Crystal; Space group; System; Method; Remark; Result; experiment
Cu2In2SiS6; Cc; (201) surface; r2SCAN+rVV10; may be polar; surface energy per unit area 0.56 J/m²; -
AgMgGaSe3; Cm; -; HSE06; -; "HSE06 Fermi surface complexity factor for electrons 1; HSE06 conduction-band effective mass in the light-mass direction 0.13 m0; maximum eigenvalue of the electron effective mass tensor at the HSE06 level 0.21 m0; min[E_CB2(k) − E_CB1(k)] for k near the CBM (HSE06) 1.98 eV; assured HSE06 conduction-band complexity factor 1; assured electron DOS mass m_de calculated with the HSE06 hybrid functional 0.17 m0"; -
MnCoP2; Pmc21; -; r2SCAN; -; "maximum local moment m_max 1.79 μ_B; saturation magnetization 0.00 T; magnitude of the spin polarisation P at the Fermi energy 0.00 %; E(lowest non-FM order) − E(FM) -6 meV per magnetic atom"; -
SrCaYBiO6; P-1; gap: own, wavelength: 589, thickness: 500; r2SCAN with independent particles and r2SCAN's gap, at long wavelengths; -; "static refractive index in the independent-particle approximation 2.07; long-wavelength birefringence in the independent-particle approximation 0.025"; -
(331)-oriented Er3Pd8Sb4 surface; Fm-3m; -; r2SCAN; -; surface energy per unit area 1.21 J/m²; -
inverse perovskite Ba3PbO; Pm-3m; -; r2SCAN; -; "shear modulus G 27 GPa; tensile modulus 66 GPa"; -
tetragonal WSi2; -; -; r2SCAN; -; "mass per unit volume 9.90 g cm⁻³; ΔE vs. competing phases -101 meV atom⁻¹; cohesive energy 6.08 eV atom⁻¹; total density of states (TDOS) at E_F 0.06 per eV per atom"; density = 9.87 g/cm³ (tetragonal, theoretical density)
Y6Ir5; C2/m; -; r2SCAN+rVV10; -; magnetic moment per atom 0.00 μB/atom; -
MgSnAsP; I212121; -; Boltzmann equation in r2SCAN+rVV10; -; "off-diagonal fraction κ_OD/κ_L at 300 K (BTE, r2SCAN) 0.64 %; κ_L anisotropy (max/min) at 300 K from the r²SCAN phonon BTE 1.07; lattice thermal conductivity along the least conductive direction at 300 K (BTE, r2SCAN) 12.28 W/m·K; mean fractional phonon linewidth at T = 300 K from r²SCAN Boltzmann transport calculations 0.84 %; average κ_L at 300 K (BTE, r2SCAN) 12.75 W/m·K"; -
chalcopyrite CdGeP2; I-42d; -; a model fitted to full electron-phonon transport (PBEsol, on bands fitted to HSE06's, with spin-orbit coupling); -; optimal orientation-averaged p-type S²σ from a model fitted to full e-ph matrix elements 15 μW/(cm K²); -
WCl4; C2/m; element: Cl, site: Cl2; the Bethe-Salpeter equation for an X-ray absorption spectrum (on r2SCAN's bands); at one of Cl's 3 sites; Cl K-edge XANES first-peak cross section (BSE) 0.24 Mb; -
CaZn4Se5; P3m1; -; HSE06; -; "ε_inf 5.49; lowest zone-center optical phonon frequency -14 cm⁻¹; maximum zone-center phonon frequency with LO-TO splitting 297 cm⁻¹"; -